KSi (P-43n, No. 218) / r2SCAN shifted to the HSE06 gap / refractive index n (λ → ∞) 2.60 / high-frequency dielectric constant ε∞ 6.74 / 589 nm refractive index 3.15 / absorption threshold for vertical transitions at α = 1 μm⁻¹ 1.85 eV / calculated absorption threshold measured from the band-gap energy 0.03 eV / absorption threshold for vertical transitions at α = 10 μm⁻¹ 2.49 eV
BaBi4Ti4O15 (I4/mmm) / r2SCAN shifted to the HSE06 gap+SOC / refractive index n (λ → ∞) 2.51 / high-frequency dielectric constant ε∞ 6.32 / 589 nm refractive index 2.64 / Δn (long-wavelength limit) 0.055 / optical birefringence at 589 nm 0.069 / Abbe number 16
Tl3HoSc2Te6 (C2/m, No. 12) / r2SCAN+rVV10 shifted to the HSE06 gap / refractive index n (λ → ∞) 3.15 / high-frequency dielectric constant ε∞ 9.90 / 589 nm refractive index 3.87 / Δn (long-wavelength limit) 0.106 / optical birefringence at 589 nm 0.074 / absorption threshold for vertical transitions at α = 1 μm⁻¹ 1.78 eV
Ca2SF2 (P-3m1, No. 164) / r2SCAN shifted to the HSE06 gap / refractive index n (λ → ∞) 1.80 / high-frequency dielectric constant ε∞ 3.26 / 589 nm refractive index 1.84 / Δn (long-wavelength limit) 0.003 / optical birefringence at 589 nm 0.002 / Abbe number 31
La2CoO5 (P1, No. 1) / r2SCAN+U shifted to the HSE06 gap / refractive index n (λ → ∞) 2.36 / high-frequency dielectric constant ε∞ 5.57 / 589 nm refractive index 2.51 / Δn (long-wavelength limit) 0.362 / optical birefringence at 589 nm 0.204 / absorption threshold for vertical transitions at α = 1 μm⁻¹ 1.73 eV
ScU3O10 (P-1, No. 2) / r2SCAN+U shifted to the HSE06 gap / refractive index n (λ → ∞) 2.10 / high-frequency dielectric constant ε∞ 4.39 / 589 nm refractive index 2.17 / Δn (long-wavelength limit) 0.053 / optical birefringence at 589 nm 0.076 / absorption threshold for vertical transitions at α = 1 μm⁻¹ 2.72 eV
AcAlH6 (R-3m) / r2SCAN shifted to the HSE06 gap / refractive index n (λ → ∞) 2.15 / high-frequency dielectric constant ε∞ 4.62 / 589 nm refractive index 2.23 / Δn (long-wavelength limit) 0.032 / optical birefringence at 589 nm 0.032 / Abbe number 21
Na2PdH2F8 (C2/m, No. 12) / r2SCAN shifted to the HSE06 gap / refractive index n (λ → ∞) 1.57 / high-frequency dielectric constant ε∞ 2.46 / 589 nm refractive index 1.59 / Δn (long-wavelength limit) 0.016 / optical birefringence at 589 nm 0.017 / Abbe number 32
C18H10Cd2N4O12 (C2/m, No. 12) / r2SCAN+rVV10 shifted to the HSE06 gap / refractive index n (λ → ∞) 2.03 / high-frequency dielectric constant ε∞ 4.10 / 589 nm refractive index 2.32 / Δn (long-wavelength limit) 0.449 / optical birefringence at 589 nm 0.792 / absorption threshold for vertical transitions at α = 1 μm⁻¹ 2.58 eV
RbAgAc2F8 (Pmmm, No. 47) / r2SCAN shifted to the HSE06 gap / refractive index n (λ → ∞) 1.52 / high-frequency dielectric constant ε∞ 2.32 / 589 nm refractive index 1.53 / Δn (long-wavelength limit) 0.007 / optical birefringence at 589 nm 0.008 / Abbe number 88
WTeSe (P-6m2, No. 187) / r2SCAN shifted to the HSE06 gap+SOC / refractive index n (λ → ∞) 3.71 / high-frequency dielectric constant ε∞ 13.8 / 589 nm refractive index 4.24 / Δn (long-wavelength limit) 0.774 / optical birefringence at 589 nm 0.914 / absorption threshold for vertical transitions at α = 1 μm⁻¹ 1.31 eV
ZnMo2O4 (P-1) / r2SCAN+U shifted to the HSE06 gap / refractive index n (λ → ∞) 2.79 / high-frequency dielectric constant ε∞ 7.76 / 589 nm refractive index 1.85 / Δn (long-wavelength limit) 0.705 / optical birefringence at 589 nm 0.519 / absorption threshold for vertical transitions at α = 1 μm⁻¹ 1.12 eV
NaHAt (P-1, No. 2) / r2SCAN+rVV10 shifted to the HSE06 gap / refractive index n (λ → ∞) 1.83 / high-frequency dielectric constant ε∞ 3.34 / 589 nm refractive index 1.89 / Δn (long-wavelength limit) 0.040 / optical birefringence at 589 nm 0.046 / Abbe number 19
K3Ac2NpS6 (C2/m, No. 12) / r2SCAN+rVV10 shifted to the HSE06 gap / refractive index n (λ → ∞) 2.13 / high-frequency dielectric constant ε∞ 4.55 / 589 nm refractive index 2.28 / Δn (long-wavelength limit) 0.164 / optical birefringence at 589 nm 0.276 / absorption threshold for vertical transitions at α = 1 μm⁻¹ 2.37 eV
CsKCd2Sb2 (P-3m1) / r2SCAN+rVV10 shifted to the HSE06 gap / refractive index n (λ → ∞) 3.22 / high-frequency dielectric constant ε∞ 10.4 / 589 nm refractive index 3.51 / Δn (long-wavelength limit) 1.218 / optical birefringence at 589 nm 0.954 / absorption threshold for vertical transitions at α = 1 μm⁻¹ 0.81 eV
MgCdCr4Se8 (F-43m, No. 216) / r2SCAN shifted to the HSE06 gap / refractive index n (λ → ∞) 2.88 / high-frequency dielectric constant ε∞ 8.30 / 589 nm refractive index 3.49 / absorption threshold for vertical transitions at α = 1 μm⁻¹ 1.96 eV / calculated absorption threshold measured from the band-gap energy 0.61 eV / absorption threshold for vertical transitions at α = 10 μm⁻¹ 2.34 eV
hexagonal Li3Sb (P63/mmc, No. 194) / r2SCAN shifted to the HSE06 gap / refractive index n (λ → ∞) 2.73 / high-frequency dielectric constant ε∞ 7.45 / 589 nm refractive index 3.18 / Δn (long-wavelength limit) 0.017 / optical birefringence at 589 nm 0.009 / absorption threshold for vertical transitions at α = 1 μm⁻¹ 2.43 eV
BaSr3Ge2 (Pmc21) / r2SCAN shifted to the HSE06 gap / refractive index n (λ → ∞) 3.69 / high-frequency dielectric constant ε∞ 13.6 / 589 nm refractive index 4.12 / Δn (long-wavelength limit) 0.099 / optical birefringence at 589 nm 0.545 / absorption threshold for vertical transitions at α = 1 μm⁻¹ 0.57 eV
C22H16N6O10Zn (P-1) / r2SCAN+rVV10 shifted to the HSE06 gap / refractive index n (λ → ∞) 1.83 / high-frequency dielectric constant ε∞ 3.33 / 589 nm refractive index 1.89 / Δn (long-wavelength limit) 0.524 / optical birefringence at 589 nm 0.607 / Abbe number 17
K3Be2PaO6 (P-3m1, No. 164) / r2SCAN shifted to the HSE06 gap / refractive index n (λ → ∞) 1.70 / high-frequency dielectric constant ε∞ 2.90 / 589 nm refractive index 1.73 / Δn (long-wavelength limit) 0.010 / optical birefringence at 589 nm 0.010 / Abbe number 38
Na6ZnSi2 (C2/m, No. 12) / r2SCAN shifted to the HSE06 gap / refractive index n (λ → ∞) 3.79 / high-frequency dielectric constant ε∞ 14.3 / 589 nm refractive index 2.96 / Δn (long-wavelength limit) 1.161 / optical birefringence at 589 nm 0.256 / absorption threshold for vertical transitions at α = 1 μm⁻¹ 0.91 eV
K2In2Sb2O (C2/m, No. 12) / r2SCAN+rVV10 shifted to the HSE06 gap / refractive index n (λ → ∞) 2.93 / high-frequency dielectric constant ε∞ 8.57 / 589 nm refractive index 3.74 / Δn (long-wavelength limit) 0.586 / optical birefringence at 589 nm 1.392 / absorption threshold for vertical transitions at α = 1 μm⁻¹ 1.47 eV
Ba2BiTaS6 (C2/m, No. 12) / r2SCAN+rVV10 shifted to the HSE06 gap / refractive index n (λ → ∞) 3.16 / high-frequency dielectric constant ε∞ 10.0 / 589 nm refractive index 4.29 / Δn (long-wavelength limit) 0.089 / optical birefringence at 589 nm 0.716 / absorption threshold for vertical transitions at α = 1 μm⁻¹ 1.69 eV
Cs3NaHg2H8 (P-3m1, No. 164) / r2SCAN shifted to the HSE06 gap / refractive index n (λ → ∞) 1.84 / high-frequency dielectric constant ε∞ 3.40 / 589 nm refractive index 1.91 / Δn (long-wavelength limit) 0.006 / optical birefringence at 589 nm 0.010 / Abbe number 18
Sr2LaMoO6 (P21/c) / r2SCAN+U shifted to the HSE06 gap / refractive index n (λ → ∞) 2.15 / high-frequency dielectric constant ε∞ 4.61 / 589 nm refractive index 2.22 / Δn (long-wavelength limit) 0.058 / optical birefringence at 589 nm 0.076 / absorption threshold for vertical transitions at α = 1 μm⁻¹ 2.02 eV
Sr2AcPaAs4 (P2/m) / r2SCAN+rVV10 shifted to the HSE06 gap / refractive index n (λ → ∞) 3.44 / high-frequency dielectric constant ε∞ 11.8 / 589 nm refractive index 3.42 / Δn (long-wavelength limit) 0.309 / optical birefringence at 589 nm 0.290 / absorption threshold for vertical transitions at α = 1 μm⁻¹ 0.94 eV
Ba3CaP2N6 (P-3m1) / r2SCAN shifted to the HSE06 gap / refractive index n (λ → ∞) 2.11 / high-frequency dielectric constant ε∞ 4.44 / 589 nm refractive index 2.19 / Δn (long-wavelength limit) 0.161 / optical birefringence at 589 nm 0.187 / absorption threshold for vertical transitions at α = 1 μm⁻¹ 3.36 eV
Li2PbTeO6 (R3, No. 146) / r2SCAN shifted to the HSE06 gap / refractive index n (λ → ∞) 2.12 / high-frequency dielectric constant ε∞ 4.49 / 589 nm refractive index 2.23 / Δn (long-wavelength limit) 0.008 / optical birefringence at 589 nm 0.030 / absorption threshold for vertical transitions at α = 1 μm⁻¹ 2.84 eV
CsLi6IrO6 (R-3m) / r2SCAN shifted to the HSE06 gap / refractive index n (λ → ∞) 2.14 / high-frequency dielectric constant ε∞ 4.59 / 589 nm refractive index 1.96 / Δn (long-wavelength limit) 0.210 / optical birefringence at 589 nm 0.790 / absorption threshold for vertical transitions at α = 1 μm⁻¹ 1.67 eV
CsGdTe4 (P4/nbm) / r2SCAN+rVV10 shifted to the HSE06 gap / refractive index n (λ → ∞) 3.00 / high-frequency dielectric constant ε∞ 9.02 / 589 nm refractive index 3.86 / Δn (long-wavelength limit) 0.845 / optical birefringence at 589 nm 1.798 / absorption threshold for vertical transitions at α = 1 μm⁻¹ 1.73 eV
C21H28N2O6 (P1, No. 1) / r2SCAN+rVV10 shifted to the HSE06 gap / refractive index n (λ → ∞) 1.70 / high-frequency dielectric constant ε∞ 2.90 / 589 nm refractive index 1.75 / Δn (long-wavelength limit) 0.245 / optical birefringence at 589 nm 0.327 / Abbe number 15
LiInMo3O8 (P3m1, No. 156) / r2SCAN+U shifted to the HSE06 gap / refractive index n (λ → ∞) 2.62 / high-frequency dielectric constant ε∞ 6.86 / 589 nm refractive index 2.83 / Δn (long-wavelength limit) 0.546 / optical birefringence at 589 nm 0.726 / absorption threshold for vertical transitions at α = 1 μm⁻¹ 2.68 eV